{"compound": "Si(001)-(2×1) with all other surface sites capped by H", "system": "reaction Si4H10(g) → Si2H5* + Si2H5* (dissociative adsorption) at the two atoms of one dimer (bare Si and bare Si), in-plane supercell area 2.36 nm²", "method": "transition-state theory on HSE06-D3(BJ)//r2SCAN+rVV10", "remark": "r2SCAN+rVV10 missed its lab check on barriers; a lower path may exist", "log10 of the reaction rate per free site in s⁻¹ from the gas at 1 Torr and 400 °C": 0.3, "log10 of the reaction rate per free site in s⁻¹ from the gas at 1 Torr and 600 °C": 0.4, "log10 of the reaction rate per free site in s⁻¹ from the gas at 1 Torr and 800 °C": 0.5, "log10 of the reaction rate per free site in s⁻¹ from the gas at 1 Torr and 1000 °C": 0.6, "log10 of the rate constant in s⁻¹ from the adsorbed state at 400 °C": 5.7, "log10 of the rate constant in s⁻¹ from the adsorbed state at 600 °C": 7.6}
{"compound": "α-cristobalite SiO2(101) surface with a single-silanol density of 4.9 nm⁻²", "system": "reaction O-HfI3* + H2O → O-HfI2(OH)* + HI (co-reactant's ligand exchange; following O-H* + HfI4 → O-HfI3* + HI; the grafted Hf is bonded to one O and one OH of the surface), in-plane supercell area 1.63 nm²", "method": "transition-state theory on ωB97M-V//r2SCAN+rVV10", "remark": "r2SCAN+rVV10 missed its lab check on barriers; the products lie above the transition state", "log10 of the reaction rate per free site in s⁻¹ from the gas at 1 Torr and 300 °C": 2.8, "log10 of the reaction rate per free site in s⁻¹ from the gas at 1 Torr and 400 °C": 2.8, "log10 of the rate constant in s⁻¹ from the adsorbed state at 100 °C": -0.3, "log10 of the rate constant in s⁻¹ from the adsorbed state at 200 °C": 2.6, "log10 of the rate constant in s⁻¹ from the adsorbed state at 300 °C": 4.4, "log10 of the rate constant in s⁻¹ from the adsorbed state at 400 °C": 5.7}